First-principles data

In-site Ag in cubic indium oxide (In site in a shell of 6 O, mean radius 2.18 Å, charge states +2 and +1 with net moments of 0 μB and 1 μB respectively) was studied in r²SCAN (remark: the host also self-traps holes; such energies were too low in their lab check), where its Franck-Condon photoionization energy for hole release from charge +2 equals 0.83 eV.

C interstitial at the Si-core 90° basal Shockley partial dislocation in silicon carbide [No. 186] (4H polytype, Burgers vector 1/3⟨1-100⟩, line along ⟨11-20⟩, glide plane (0001), core structure: glide set, with the single-period reconstruction, one defect per 12.3 Å of line) was studied in HSE06 on r2SCAN geometries (remark: the same calculation in r2SCAN missed its lab check in Si; may include the metastable core's own relaxation), where its binding energy to the dislocation in charge state 0 (positive = attractive) equals 3.84 eV, its binding energy to the dislocation in charge state +1 (positive = attractive) equals 3.81 eV, its binding energy to the dislocation in charge state -1 (positive = attractive) equals 4.52 eV and its binding energy to the dislocation in charge state -2 (positive = attractive) equals 4.77 eV.

A Ga atom (bonded to 4 O; 3.66 Å from the defect) at an O vacancy holding one H (charge -1; as H on metal; the missing O was bonded to 1 Ga and 3 Zn; nearest metals Zn at 1.7 Å, Ga at 1.8 Å, Zn at 2.1 Å, Zn at 2.1 Å and Ga at 3.4 Å) in amorphous In-Ga-Zn oxide (In:Ga:Zn = 1:3:6) was studied in LAK on r2SCAN geometries (remark: such values missed their lab check; a learned potential made the glass; it may ionize in a larger cell; metals trap two of the electrons, and in HSE06 such forms are almost never as stable as charge +1), where its gallium-71 quadrupolar coupling C_Q equals 19.6 MHz.

Within rev-vdW-DF2, an ordered monolayer of the carboxylic acid C12H24O2 (R-COOH → RCOO* + H*, R = undecyl, H* on a surface anion) on pristine (10-10) face of GaN (2.43 × 10¹⁴ molecules/cm², 2 per cell) (remark: this kind of calculation missed its lab check; such changes were mostly too negative) is found to have a ΔWF upon coating (vacuum-level offset, band bending not included) of -1.06 eV.

An O atom (bonded to 1 In and 2 Ga; 3.20 Å from the defect) at an O vacancy (charge 0; the missing O was bonded to 1 In and 2 Ga; nearest metals Ga at 1.3 Å, Ga at 1.8 Å, In at 2.4 Å, Ga at 3.3 Å and Ga at 3.6 Å) in amorphous In-Ga-O with In:Ga = 1:5 was studied in HSE06 on r2SCAN geometries (remark: such values missed their lab check; a learned potential made the glass), where its ¹⁷O C_Q equals 5.18 MHz.

antipolar o-Hf0.5Zr0.5O2 (Pbca) with uncompensated V_O on 1.56% of O sites (epitaxial constraint: polar phase (111), biaxial strain 0%, orientation of lowest energy for this phase, 1 SQS, Hf16Zr16O63) was studied in PBEsol (remark: not checked against measurements), where its min(a_pc, b_pc, c_pc) equals 5.017 angstrom, its second-longest pseudocubic lattice parameter equals 5.050 angstrom and its longest edge of the pseudocubic cell equals 5.236 angstrom.

An F atom (in F4W; bonded to W; one of 2 alike) of the adsorbed product of the step O-H* + O-WF5* → (O)2WF4* + HF (earlier: WF6 binds at O-H and loses F as HF) on (101)-oriented α-cristobalite SiO2 with a single-silanol surface concentration of 4.9 × 10¹⁴ cm⁻² (surface coverage 0.61 nm⁻²) was studied in r2SCAN ΔSCF on r2SCAN+rVV10 geometries (remark: not checked against measurements; the product may have lower forms; less sure, as electrons probably drifted into a level that the hole pulls down), where its F 1s XPS chemical shift referenced to the F atom bonded to W in the free WF6 molecule equals -1.96 eV and its final-state component ΔE_final of the F 1s shift from F bonded to W in WF6 gas equals -0.96 eV.

Within optB88-vdW//rev-vdW-DF2, the overall reaction 5 TiF4(g) + 32 SiHCl3(g) → Ti5Si3(s) + 9 SiCl4(g) + 20 SiCl3F(g) + 16 H2(g) (remark: this method missed its lab check, putting depositions too far uphill) is found to have a ΔE_elec of reaction of -1.10 eV, a Gibbs reaction energy at 200 °C, all gases at 1 bar each of -3.80 eV, a Gibbs reaction energy at 300 °C, all gases at 1 bar each of -4.25 eV and a Gibbs reaction energy at 400 °C, all gases at 1 bar each of -4.73 eV.

Within dielectric-dependent r2SCAN hybrid on r2SCAN geometries, Ge-site Te impurity at the 30-degree Shockley partial dislocation in germanium [No. 227] (Burgers vector 1/6⟨112⟩, line along ⟨110⟩, glide plane (111), core structure: glide set, with its core atoms paired along the line, one defect per 16.1 Å of line) (remark: the same calculation in r2SCAN missed its lab check in Si; an electronic state is unsure) is found to have a binding energy to the dislocation (positive = attractive) for a mid-gap Fermi level, charge state 0 at the core and +2 in the bulk of 0.75 eV.

outward O diffusion at the C49-TiSi2(021) surface with Si termination (axes a < c < b, 1.2 O atoms/nm², from its most stable site up to 2.37 Å deep to that on the surface) was studied in r2SCAN+rVV10 on rescaled rev-vdW-DF2 geometries (remark: not checked against measurements; the real surface would probably be partly covered by its own adatoms; metastable, as a structure with a displaced host atom lies lower; the saddle leads to a state with a displaced host atom), where its overall ΔE‡ (no ZPE correction) equals 0.39 eV.

Within HSE06, interstitial Cu (Cu_i) diffusion in zinc-blende cadmium telluride [No. 216] (path: the lowest for long-range travel, charge +1) (remark: a rival form or path lies close; not checked against measurements) is found to have a pressure derivative of the migration barrier, dE_m/dP of -4.2 Å3, a rate of change of the diffusion barrier with equibiaxial tensile strain in the (001) plane, lowest value over orientations of 5 meV/%, a maximum ∂E_m/∂ε_biax over orientations, (001) plane, tensile strain positive of 9 meV/%, a (∂E_m/∂ε)_min over orientations, uniaxial stress along [110], tension positive of -8 meV/% and a largest (most positive) strain coefficient of the migration energy among orientations, under uniaxial tension along [110] of 13 meV/%.

Within r²SCAN, Hf-site La in hafnium carbide [No. 225] (chemical potentials bounded by the elemental phases or spontaneous vacancy formation, competing compounds not considered) (remark: not checked against measurements) is found to have a dissolution energy of La from bulk La (Hf-rich) of 4.42 eV and a dissolution energy of La from bulk La (C-rich) of 2.97 eV.

a bilayer of H-MoSTe (S-Mo-Te from the bottom) on H-MoSTe (Te-Mo-S from the bottom) sliding from AbA BaB to AbA CbC stacking (atomic planes listed from the bottom, A/B/C for anions and a/b/c for cations) was studied in LDA (remark: not checked against measurements; rough, as the gap is nearly or fully closed), where its activation energy for interlayer sliding from AbA CbC stacking equals 27.29 meV per unit cell, its sliding barrier per area (out of AbA CbC stacking) equals 2.908 meV/Å², its sliding energy barrier from AbA BaB stacking equals 13.36 meV per unit cell and its peak interlayer shear stress (out of AbA CbC stacking) equals 812 MPa.

Within r2SCAN+rVV10//rev-vdW-DF2, the reaction Ru(dmpd)2* → Ru(CH3C(CH)CHC(CH2)CH3)(dmpd)* + H* on Ru(10-15) precovered with 11.8 H per nm² (1.69 nm² cell, dmpd: 2,4-dimethylpentadienyl) (remark: the same calculation in rev-vdW-DF2 missed its lab check on clean surfaces' barriers) is found to have an E_a,app (from the gas-phase reactant) of -2.87 eV.

Within HSE06 on r2SCAN geometries, an O atom (bonded to 2 In and 2 Zn; to 1 In and 2 Zn without the defect; 3.96 Å from the defect) at an O vacancy (charge +2; the missing O was bonded to 1 In and 3 Zn; nearest metals Zn at 2.0 Å, Zn at 2.1 Å, Zn at 2.5 Å, In at 2.8 Å and In at 2.9 Å) in amorphous In-Zn oxide (In:Zn = 1:2) (remark: such values missed their lab check; a learned potential made the glass; includes a lasting rearrangement of the glass) is found to have a ¹⁷O C_Q of 1.46 MHz.

The complex formed by Hf-site Ca and an interstitial Li atom in monoclinic hafnium oxide (charge 0, spin 1/2, about C1 symmetry, nucleus: Hf with 7 O at 2.07 to 2.17 Å, 2.07 Å from the atom with the most spin) was studied in r2SCAN on HSE06 geometries (remark: this charge is never the stable one; the isotropic part lacks core polarization), where its ¹⁷⁷Hf isotropic hyperfine parameter a_iso equals -20.8 MHz and its ¹⁷⁷Hf anisotropic hyperfine parameter b (A∥ = a + 2b) equals 0.80 MHz.

Within binary-encounter-Bethe (BEB) theory on G0W0 levels//ωB97X-D3(BJ), gaseous WCl (name: tungsten monochloride) (remark: not checked against measurements) is found to have a total ionization cross section at an incident electron energy of 10 eV of 0.676 Å², a total ionization cross section at an incident electron energy of 12 eV of 1.66 Å², a total ionization cross section at an incident electron energy of 15 eV of 3.63 Å², a total ionization cross section at an incident electron energy of 20 eV of 6.16 Å², a total ionization cross section at an incident electron energy of 30 eV of 8.92 Å² and a total ionization cross section at an incident electron energy of 50 eV of 10.5 Å².

Within HSE06 on r2SCAN geometries, an O atom (bonded to 2 In and 2 Ga at 1.95 to 2.37 Å) in amorphous In-Ga-O with In:Ga = 2:1 (defect-free quenched configuration #4) (remark: such values missed their lab check; a learned potential made the glass) is found to have a ¹⁷O C_Q of -2.38 MHz.

The Br–vacancy complex in aluminum [No. 225] was studied in PBEsol on rescaled r2SCAN geometries (remark: not checked against measurements; the small cell strains the interstitial, raising its energy), where its base-10 logarithm of the number of vacancies per host atom needed to bind half of the bromine atoms at 100 °C equals -43.8, its base-10 logarithm of the number of vacancies per host atom needed to bind half of the bromine atoms at 400 °C equals -24.6 and its base-10 logarithm of the number of vacancies per host atom needed to bind half of the bromine atoms at 800 °C equals -15.8.

Within DD-PBE0 on HSE06 geometries, the complex formed by Hf-site Sc and Zr-site Y in HZO [No. 7] (polar orthorhombic phase, Hf and Zr in alternate (001) planes, charge -1, spin 1/2, about C1 symmetry, nucleus: Hf with 7 O at 2.04 to 2.22 Å, 2.17 Å from the atom with the most spin) (remark: this charge is never the stable one) is found to have a ∫(ρ↑ − ρ↓) dV over the atom's Voronoi cell of -0.016 electrons.

the intermediate in the aqueous cleavage of the Si-O bond of SiH3-OH by water (helped by H3PO4) (3 further explicit waters, etchant at 1 mol/L, associative path; at this point: adduct) was studied in ωB97M-V/SMD//B3LYP-D4, where its bond order (Wiberg) of the Si–O linkage to the departing fragment equals 0.38, its IAO-derived charge of the silicon center equals 0.98 e and its IAO charge q(O) of the leaving atom equals -0.71 e.

An unsupported Ø 0.81 nm nanowire with [2-1-10] axial orientation, made of ditantalum nitride [No. 164] (12 atoms per unit cell, composition Ta8N4, T = 300 K, transport along the wire axis, projected onto atomic spheres) was studied in r²SCAN (remark: magnetic here, unlike the bulk, perhaps spuriously), where its ballistic conductance projected onto the under-coordinated atoms, normalised to the total equals 60.0 %.

Within r2SCAN with HSE06 band edges, interstitial F in ferroelectric LiNbO3 [R3c] (in the growth that favours it most, with chemical potentials relative to the elements of -3.11 eV for F) (remark: a lower state may be missing; the guest may have taken a host atom's site; not checked against measurements) is found to have a formation energy E_f of the defect with charge +3 for a Fermi level at the top of the valence band of -2.47 eV, a formation energy E_f of the defect with charge +2 for a Fermi level at the top of the valence band of -1.18 eV and a formation energy E_f of the defect with charge +1 for a Fermi level at the top of the valence band of 0.36 eV.

Within rev-vdW-DF2, atomic N adsorbed on Ir(111) precovered with 2.5 Me-amd per nm² (1.61 nm² cell, Me-amd: N,N'-dimethylacetamidinate) (remark: this method missed its lab check on clean surfaces; the clean surface's cell may differ in width) is found to have an adsorption energy relative to that on the clean surface (positive = destabilized) of -0.01 eV.